Computed values

[r²SCAN] Sc6SiGeS4 (Pmmn), (2+2) SL: mean interatomic distance between silicon and its 6 nearest neighbouring atoms = 2.647 Å